DFT results

gaseous GaMe2(vinyl), name: dimethyl(vinyl)gallium | ωB97M-V//ωB97X-D3(BJ) (remark: the ion is at best metastable) | Ga 4p weight in the excess-electron MO of the relaxed anion 53 % | C 2p weight in the excess-electron MO of the relaxed anion 13 % | Ga 4s weight in the excess-electron MO of the relaxed anion 13 % | H 1s weight in the excess-electron MO of the relaxed anion 6 % | fraction of the excess-electron orbital not spanned by the occupied free-atom shells at the anion equilibrium geometry 11 % | root-mean-square orbital radius r_rms of the excess electron (relaxed anion) 2.4 angstrom
β-Si3N4(0001) with respective NH2 and NH surface densities of 6.0 and 6.0 nm⁻², reaction N-H* + SiHCl3 → N-SiCl3* + H2 (first ligand exchange), cell area 1.50 nm² | transition-state theory on HSE06-D3(BJ)//r2SCAN+rVV10 with a CCSD(T) cluster correction (remark: r2SCAN+rVV10 missed its lab check on barriers) | log10 reaction rate (s⁻¹ per free site, from the gas, 1 Torr, 100 °C) -10.0 | log10 reaction rate (s⁻¹ per free site, from the gas, 1 Torr, 200 °C) -7.8 | log10 reaction rate (s⁻¹ per free site, from the gas, 1 Torr, 300 °C) -6.4 | log10 reaction rate (s⁻¹ per free site, from the gas, 1 Torr, 400 °C) -5.4 | log10(k_f/s⁻¹) at 100 °C starting from the adsorbed pre-reaction complex -6.7 | log10(k_f/s⁻¹) at 200 °C starting from the adsorbed pre-reaction complex -2.8
gas-phase reaction InH2(NEt2) → InH2 + NEt2 | CCSD(T)//PBE0-D3(BJ) (remark: not checked against measurements) | bond dissociation enthalpy, ΔH_298 271.6 kJ mol⁻¹
interstitial O2 molecule in 1:3:6 amorphous In-Ga-Zn oxide (ratio In:Ga:Zn), adjacent to a void, where the charge 0 state is a triplet O2 molecule with no metal bound to either O | r2SCAN (remark: a learned potential made the glass; not checked against measurements, and a related check on crystals missed; one site in one model) | (2−/0) transition level below the conduction band 0.39 eV | (−/0) acceptor level below the conduction band 0.34 eV | (2−/−) double acceptor level below the conduction band 0.43 eV
gaseous SiFBrI, name: bromofluoroiodosilyl radical | binary-encounter-Bethe (BEB) theory on Hartree-Fock orbitals with an ωB97M-V threshold (remark: not checked against measurements) | peak electron-impact total ionization cross section (TICS) 12.2 Å² | peak position of the electron-impact ionization cross section 64 eV
gas-phase dissociative electron attachment e⁻ + InMe2(OH2) → InMe(OH2)⁻ (as loosely held pieces) + CH3 | B2GP-PLYP-D3(BJ)//ωB97X-D3(BJ) (remark: not checked against measurements) | thermodynamic threshold (T = 0 K) 0.86 eV
α-beryllium monoxide, phosphorus substituting for oxygen, charge-neutral, 1 unpaired spin | PBEsol (remark: its small supercell probably lowers the symmetry; from a small supercell, whose images affect the defect strongly; rough, as an atom is too loosely held to be harmonic) | on-site force constant of P along the softest direction 13.5 eV/Å² | P self-force constant in the principal direction of intermediate stiffness 24.0 eV/Å² | on-site force constant of P along the stiffest direction 25.5 eV/Å²
lateral Se divacancy within one Se sublayer of suspended monolayer InSe | HSE06 (remark: such values missed their lab check) | (+/2+) double donor level above the valence band 0.19 eV | (+/2+) double donor level below the conduction band 2.08 eV | position of the +2/+1 defect transition level relative to E_vac -6.24 eV | (0/+) donor level above the valence band 0.52 eV | (0/+) donor level below the conduction band 1.75 eV | position of the +1/0 defect transition level relative to E_vac -5.92 eV
the gas-phase reaction Nb(NtBu)I3 → Nb(NtBu)I2 + I | a collision-limit estimate on r2SCAN-D4//PBE0-D3(BJ) (remark: not checked against measurements) | upper-limit estimate of log10(k_∞ / s⁻¹) at T = 200 °C -15.7 | upper-limit estimate of log10(k_∞ / s⁻¹) at T = 300 °C -9.7 | upper-limit estimate of log10(k_∞ / s⁻¹) at T = 400 °C -5.6
dissociation step C2_ads → 2 C_ads on Ir(111) | harmonic transition-state theory on RPBE//rev-vdW-DF2 | log10 k_fwd (s⁻¹) at 200 °C 2.7 | log10 k_fwd (s⁻¹) at 300 °C 4.4 | log10 k_fwd (s⁻¹) at 400 °C 5.7 | log10(k_rev/s⁻¹) at 300 °C, per site at unit coverages -2.9
amorphous In-Zn oxide (In:Zn = 1:3), In atom (with a share of the trapped electrons; neighbours O at 2.20, 2.28, 2.29 and 2.31 Å; nearest metal Zn at 2.73 Å; 1.7 Å from the defect) at an O vacancy holding one H (charge -1; as H on metal; the missing O was bonded to 3 In and 1 Zn; nearest metals In at 1.7 Å, Zn at 2.0 Å, Zn at 2.2 Å, Zn at 2.7 Å and Zn at 3.0 Å) | r2SCAN (remark: not checked against measurements; a learned potential made the glass; it may ionize in a larger cell; metals trap two of the electrons, and in HSE06 such forms are almost never as stable as charge +1; without the cell's charged background, about 0.2 eV higher per unit of positive charge; with the core hole its sign may differ) | ΔE_B(In 1s, initial state) with respect to the pristine-film In average 0.25 eV | initial-state indium 1s core-electron binding energy minus that of the same atom without the defect -0.03 eV
CH3CH(CH3)O ligand loss from Al(CH3CH(CH3)O)Cl2* to give AlCl2* and CH3CH(CH3)O* on aluminum-terminated γ-TiAl(110) | rev-vdW-DF2 (remark: this method puts whole depositions too far uphill) | energy change of the surface reaction, each species adsorbed on its own 0.42 eV
zincblende gallium monoarsenide, vacancy–tin complex (V_Ga–Sn_Ga), in the q = -2 charge state | r2SCAN (remark: such values missed their lab check, which had only other elements; one k-point can split like atoms by about 0.3 eV) | Ga 2p core-electron binding energy shift ΔCEBE referenced to defect-free bulk (initial-state model, mean of 2 atoms at a distance of 3.4 Å from the defect centre) -0.51 eV | ΔE_B(Ga 2p) w.r.t. perfect bulk (initial-state approx., 1 atom, 3.5 Å from defect center) -0.56 eV | Ga 2p core-electron binding energy shift ΔCEBE referenced to defect-free bulk (initial-state model, mean of 2 atoms at a distance of 4.4 Å from the defect centre) -0.61 eV | Ga 2p core-electron binding energy shift ΔCEBE referenced to defect-free bulk (initial-state model, mean of 4 atoms at a distance of 5.2 Å from the defect centre) -0.61 eV | ΔE_B(Ga 2p) w.r.t. perfect bulk (initial-state approx., 1 atom, 5.8 Å from defect center) -0.58 eV
NiAl (nickel monoaluminide) in Pm-3m, #221, free-standing 0.74 nm thick (111) film, conduction along [10-1] at 300 K, ordered array of 7.1 fluorine adatoms per nm² on the upper face of 9 atomic layers ending in aluminum on both sides | RPBE on rescaled r2SCAN geometries (remark: not checked against measurements) | G_ball/W (ΔE_F = -0.2 eV) 7.21 G₀/nm | G_ball/W (ΔE_F = -0.1 eV) 8.02 G₀/nm | G_ball/W (ΔE_F = +0.1 eV) 10.2 G₀/nm | G_ball/W (ΔE_F = +0.2 eV) 10.2 G₀/nm
RhSi (rhodium monosilicide) in P2_13, #198, free-standing 0.81 nm thick (111) film, thickness: 12 atomic layers, surfaces: nonequivalent, top termination: Rh, cut 0.81 Å above the next Si layer | PBEsol + non-self-consistent spin-orbit coupling on rescaled r2SCAN geometries | electronic density of states at the Fermi energy, N(E_F) 0.685 states/(eV atom)
tetragonal (P42/nmc) HfO2 with La on 12.5% of the cation sites and compensating vacancies on 3.12% of the O sites, stress-free, one quasi-random Hf28La4O62 cell | r2SCAN+rVV10 (remark: the tetragonal cell is distorted, and is tetragonal only on average; nearer to cubic than to tetragonal) | average Bader charge of La 2.15 e | average Bader charge of Hf 2.73 e | average Bader charge of O -1.37 e
amorphous indium gallium oxide with an atomic In:Ga ratio of 1:5, Ga atom (neighbours O at 1.89, 1.92, 2.04 and 2.05 Å; H at 1.62 Å; nearest metal Ga at 3.09 Å; 1.62 Å from the defect) at an O vacancy holding one H (charge +1; as H on metal; the missing O was bonded to 1 In and 2 Ga; nearest metals Ga at 1.8 Å, In at 2.2 Å, Ga at 2.3 Å, Ga at 3.4 Å and Ga at 3.7 Å) | r2SCAN ΔSCF (remark: not checked against measurements; a learned potential made the glass; without the cell's charged background, about 0.2 eV higher per unit of positive charge) | core-electron binding energy shift ΔCEBE of Ga 2p from the Ga mean in the defect-free film 0.22 eV
freestanding (010)-oriented HfO2 thin film 4 cation layers thick, cut from the ferroelectric orthorhombic Pca2_1 phase, polar c axis, 2 O replaced with F (2 F per O) on each face of a 26 Å² surface cell | r2SCAN+rVV10 (remark: not checked against measurements; it may have no barrier to the lower form; only metastable) | mean bond length in cation plane 1 from the higher-E_vac surface 2.079 angstrom | mean bond length in cation plane 2 from the higher-E_vac surface 2.129 angstrom | mean bond length in cation plane 3 from the higher-E_vac surface 2.129 angstrom | mean bond length in cation plane 4 from the higher-E_vac surface 2.097 angstrom
amorphous SiO2 on (001) β-Ga2O3, Ga atom (bonded to 4 O at 1.82 to 1.86 Å; 4.6 Å into the β-Ga2O3 from the interface) in a stack | PBEsol ΔSCF on HSE06 geometries (remark: atoms' shifts narrowly missed their lab check; one small model of the interface) | Ga 2p core-electron binding energy (CEBE) minus its mean inside the β-Ga2O3 0.03 eV | initial-state part of the Ga 2p shift (relative to the mean line inside the β-Ga2O3) 0.05 eV | final-state (screening) part of the Ga 2p shift (relative to the mean line inside the β-Ga2O3) -0.02 eV
SiCl_ads → Cl_ads + Si_ads on the (111) surface of nickel | RPBE//rev-vdW-DF2 | E_TS − E_IS, with the adsorbed reactant as initial state 0.92 eV
fluorine substituting for oxygen in amorphous gallium zinc oxide with Ga:Zn = 1:1, where the host O had bonds of 1.89 Å to Ga and 1.94, 1.97 and 2.05 Å to Zn, Fermi level at the bottom of the conduction band, with respect to 1/2 F2 and 1/2 O2 | HSE06 (relaxed in HSE06) (remark: a learned potential made the glass; not checked against measurements; one site in one model; includes a lasting rearrangement of the glass) | energy of formation for charge state +1 0.17 eV | energy of formation for charge state -1 -0.09 eV
CH3NC(CH3)NCH2 adsorbed on Al-terminated RuAl(100) | optB88-vdW//rev-vdW-DF2 (remark: the same calculation in rev-vdW-DF2 missed its lab check on binding energies) | ΔG_ads (harmonic approximation, 200 °C, 10 Pa) -2.00 eV | ΔG_ads (harmonic approximation, 300 °C, 10 Pa) -1.69 eV | ΔG_ads (harmonic approximation, 400 °C, 10 Pa) -1.38 eV
Si-rich a-SiN:H with 13 at.% H (Si52N56H16 model), reaction Si-N + HF → Si-F + H-N of one molecule with one Si-N bond, at one 1.79 Å bond picked for a low product, with the attacked Si bonded to 3 N and 1 Si, and the leaving N to 3 Si at angles of 111° and 128° to the bond | r2SCAN+rVV10 (remark: this method missed its lab check on reaction energies; the glass is a bond-switching model) | overall reaction energy from the free gas molecule and guest-free glass to the product (negative if downhill) -1.91 eV
gaseous CH2Br, name: bromomethyl radical | CCSD(T)//ωB97X-D3(BJ) (remark: not checked against measurements) | vertical ionization energy 8.62 eV | vertical first electron affinity 0.20 eV | adiabatic electron affinity (AEA) 0.90 eV | VDE (anion) 1.78 eV
freestanding (010)-oriented ZrO2 thin film 2 cation layers thick, cut from the ferroelectric orthorhombic Pca2_1 phase, polar c axis, 2 O replaced with F (2 F per O) on each face of a 27 Å² surface cell | r2SCAN+rVV10 (remark: not checked against measurements; the film left that phase as it relaxed, and what it became depends on the search) | excess stress per surface in the direction of the 5.08 Å cell edge (positive values tensile) -0.05 N/m | excess in-plane normal force per unit width per face perpendicular to the 5.08 Å cell edge (positive in tension) -1.23 N/m | magnitude of the excess shear force per unit length per face along the 5.08 Å cell edge 0.00 N/m
the 180° domain wall on (10-10) in R3c LiNbO3, the X wall, at +1% biaxial strain across the polar axis | r2SCAN+rVV10 (remark: not checked against measurements) | difference in polarization between the domains on either side of the wall 161.7 μC/cm2 | expansion across the domain wall 0 pm | largest Bloch-like polar displacement in the wall 0.000 Å
Pca2₁ ZrO2 with La on 3.12% and Nb on 3.12% of the cation sites, fully relaxed, single Zr30LaNbO64 SQS | LDA (remark: not checked against measurements) | direction-averaged optical permittivity 5.54
distorted form of the adsorbate-free c-TaN(100) surface, C atom (bonded to H, 2 C and Hf; one of 5 alike) of intact adsorbed HfCp(NMe2)3, surface coverage 0.65 nm⁻² | r2SCAN on r2SCAN+rVV10 geometries (remark: the thin slab distorts; the surface is metastable, as it has a lower form; a bond of the surface opens; the hole is probably overscreened in this small cell; a charge-transfer final state, so the main line may lie higher) | Bader charge of C with the core hole (hole charge included) -1.29 e | Bader electrons gained by the adsorbate upon core-hole creation (overestimates the charge transfer) 0.80
TiO2:Ge (rutile, 1 Ge_Ti in 8 f.u.), (110) film, 0% biaxial strain, space group C2/m, ideal rutile axes with a ≤ b | PBEsol (remark: the same calculation in r2SCAN+rVV10 missed its lab check; for one orientation of the dopants; r2SCAN+rVV10 missed a lab check of how strain shifts anatase's soft mode; undoped rutile TiO2 comes out much too soft) | ω_soft (E ∥ a) 67 cm⁻¹ | soft-mode wavenumber along b 67 cm⁻¹ | soft-mode frequency along the c axis 96 cm⁻¹ | proportion of the ionic dielectric response along a arising from the soft phonon 0.34 | proportion of the ionic dielectric response along b arising from the soft phonon 0.34 | soft-mode fraction of the ionic dielectric tensor component ε_ion,cc 0.57
bare anatase-phase TiO2 (101) substrate, F atom (bonded to Ti of the surface) of reacted MoF6 (split into F5Mo (on O and Ti) and F (on Ti)), surface coverage 0.86 nm⁻² | HSE06 ΔSCF on r2SCAN+rVV10 geometries (remark: not checked against measurements; other products may be lower) | F 1s binding energy minus that of F bonded to Mo in gaseous MoF6 -3.73 eV
gaseous GeH3F | PBE0-D3(BJ) | dipole moment 2.23 D | energy of the highest occupied molecular orbital -9.70 eV | calculated HOMO–LUMO gap 9.14 eV | ZPE 66.5 kJ mol⁻¹ | standard molar entropy S°_m(298 K) 252 J/(mol K) | ω of the strongest IR band (harmonic) 2183 cm⁻¹
gaseous Ni(CO)4, name: tetracarbonylnickel | ωB97M-V without VV10//ωB97X-D3(BJ) | dipole moment 0.00 D